Simulation summary

At the r2SCAN+U level, Ca4MnFe3O10 in P21/c shows a B0 of 135 GPa.

According to Boltzmann equation in the hybrid HSE06, FeN₂Sr in P-1, no. 2 (remark: without scattering by spins) has a lattice thermal conductivity anisotropy ratio κ_max/κ_min at 300 K (BTE, HSE06) of 1.46, a lattice thermal conductivity along the least conductive direction at 300 K (BTE, HSE06) of 2.19 W/(m·K) and an orientation-averaged phonon thermal conductivity at 300 K calculated with the HSE06 hybrid functional of 2.71 W/(m·K).

At the r2SCAN meta-GGA level, a (101) slab of BaBi₂Pd₄ in I4/mcm, no. 140 (remark: perhaps lowered by a distortion) shows a surface energy γ of 0.74 J/m².

At the r2SCAN meta-GGA level, Ti2NbO6 in P-31m shows a cell volume per atom of 10.6 Å^3/atom.

At the r2SCAN meta-GGA level, CNTa₂V₂ in Cm, no. 8 shows a cell volume per atom of 12.2 Å^3/atom.

At the Boltzmann equation in the hybrid HSE06 level, Be₂GeO₇Y₂ in P-42₁m, no. 113 shows an off-diagonal share of the lattice thermal conductivity at 300 K in an HSE06 BTE calculation of 11.97 %, a mean relative phonon linewidth at 300 K (HSE06) of 2.4 % and an average lattice thermal conductivity at 300 K from the Boltzmann transport equation (HSE06) of 4.69 W/(m·K).

At the an optimally tuned hybrid (PBE-based) level, chalcopyrite In₀.₅Ga₀.₅P in I-42d, no. 122 shows a tuned percentage of short-range HF exchange of 22.2 % and a spatial spread of the Wannier orbital on which the hybrid functional is tuned of 3.79 Å².

At the G₀W₀@r2SCAN level, CoTaTi₂ in P4/mmm, no. 123 shows a G0W0 quasiparticle lifetime of electrons 2 eV above the Fermi level of 4.2 fs, a hot-electron inelastic mean free path at 2 eV calculated with G0W0 of 1.3 nm, a hot-electron inelastic mean free path at 5 eV calculated with G0W0 of 0.4 nm, a G0W0 hole lifetime at 2 eV of 5.7 fs and a hole λ_inel (2 eV, G₀W₀) of 1.2 nm.

According to r2SCAN meta-GGA, CoF₆Pt in R-3, no. 148 has a phonon MFP at 50% of cumulative κL at 300 K from the Boltzmann transport equation with r2SCAN of 33.9 nm and a relative weight of four-phonon processes in the scattering of heat-conducting phonons at 300 K (r2SCAN Boltzmann transport) of 8.0 %.

At the r2SCAN meta-GGA level, CaZn2F6 in C2/m shows a cell volume per atom of 13.5 Å^3/atom.

According to r2SCAN+D4, ordered GaTe₀.₂₅Se₀.₇₅ in P6₃mc, no. 186 has a B0 of 29 GPa.

According to r2SCAN meta-GGA, the (110) surface of Li2SrBi2 in P4/nmm has a surface energy γ of 0.56 J/m².